First-principles data

* Co1 Cu3 Y4 (Pmm2): r2SCAN meta-GGA shear modulus 22 GPa, Young's modulus 60 GPa
* β-InSe (P63/mmc), interstitial H: the study of a defect (r2SCAN+rVV10, against HSE06's band edges) defect's formation energy in mid-gap, under the growth that favours it 1.70 eV